Simulation summary

substitutional Li on the Ti site in amorphous Ti38B25N37, mean over sites; RPBE on r2SCAN geometries (remark: not checked against measurements; a learned potential made the glass; some hops don't start from their lowest state; only 2 sites gave a value; sites were chosen for an easy hop of the host's atom); Eb(solute–V_Ti), neighbouring pair, positive for attraction: 0.04 eV; migration barrier into a neighboring Ti vacancy: 0.12 eV; vacancy-assisted diffusion activation energy measured from the Ti self-diffusion value (difference of migration barriers, less the binding to the vacancy): -1.19 eV